Relaxed structures from a DFT study of the gas-phase protolysis Nb(CH3)3Cl2 + HI → Nb(CH3)2Cl2I + CH4

They can include metastable forms and fragments. Learned potentials proposed many of the starting structures.

A free molecule (2 C, 2 Cl, 6 H, 1 I and 1 Nb atoms, singlet), relaxed in ωB97X-D3(BJ):
12
pbc="F F F"
Nb -0.459 0.413 0.171
C 0.995 -0.198 1.601
H 1.668 -0.899 1.076
H 0.519 -0.719 2.444
H 1.578 0.663 1.956
C -0.403 -0.336 -1.822
H 0.466 -1.017 -1.87
H -1.316 -0.901 -2.053
H -0.258 0.482 -2.542
Cl 1.108 1.956 -0.531
Cl -1.577 -1.535 0.704
I -2.321 2.092 0.867
